Simulation summary

Formula, Symmetry, Functional, ΔEf [eV atom⁻¹]
monoclinic CsCO₂F, P2₁/m, DFT (r2SCAN), -1.96
hexagonal SrNiAs, P6̄m2, DFT (r2SCAN), -0.88
monoclinic ordered Cs₀.₅Li₀.₅ClF₄, C2/m, DFT (r2SCAN), -1.49
CaMg2Pd2As2, R-3m, DFT (r2SCAN), -0.81
monoclinic Tl₃PmSe₃, P2₁/m, r2SCAN+rVV10, -1.08
orthorhombic Y₃BBi, Cmmm, r2SCAN+rVV10, -0.57
monoclinic Na₂Ba₂B₁₀O₁₇(OH)₂, C2, DFT (r2SCAN), -2.60
orthorhombic LiSn₂Br₆, Pnnm, r2SCAN+rVV10, -0.95